DFT results

CaCdF4 (I4_1/amd) by SevenNet-0 (machine-learned potential) → modulus of rigidity (Hill average) 24.23 GPa, E_VRH 66.29 GPa, Poisson's ratio from the Hill-averaged bulk and shear moduli 0.368, longitudinal wave velocity of the polycrystalline aggregate 5.051 km s⁻¹, speed of sound (shear waves, polycrystal) 2.308 km s⁻¹, θ_D^el 322.1 K
Ga2Al2AsSb3 (R3m) by MACE-MPA-0 (machine-learned potential) → ΔH_f -0.20 eV/atom
Mg3Zn5Ge4 (P-43m) by HSE06 → volume 19.3 Å³/atom
CdI2-type SnSe2 by r2SCAN+rVV10+SOC → calculated energy band gap 0.84 eV [observed: band gap 1.03 eV (n-type)]
HfCuAl5 (P4/mmm) by HISS → density of states within about 0.2 eV of the Fermi energy 0.391 states/eV per atom
Ga4In2N2Sb3As (P1) by HSE06 → volume 22.5 Å³/atom
SrLa2O4 (Fd-3m) by BLYP (remark: doubtful: it includes the strain energy of another functional's geometry) → ΔH_f -3.44 eV/atom
NaCd2GaO4 (I-42m) by vdW-DF3-opt2 → reciprocal of the direction-averaged inverse hole effective mass 0.571 mₑ
Ge4C (R3m), +2% equibiaxial strain in (0001) by r2SCAN → (0001) out-of-plane strain -0.656 %
Sn3Ge2S10 (P-3m1), -2.4% equibiaxial strain in (0001) by rVV10 → total energy per atom referenced to zero strain 12.00 meV/atom, average in-plane stress (tensile positive) -3.744 GPa
PtPb2 (Fm-3m) by HSE06 → lowest zone-center optical phonon frequency (negative if imaginary) 94.31 1/cm
BaSnS3 (R-3c) by SevenNet-0 (machine-learned potential) → ΔH_f -1.05 eV/atom